First-principles data

[HSE06] CsOsF6 in R-3m (remark: doubtful): mean electron effective mass = 6.05 m_e
[HSE06] SnZnSeTe in P63mc (remark: doubtful: it includes the strain energy of another functional's geometry): formation energy = -0.42 eV/atom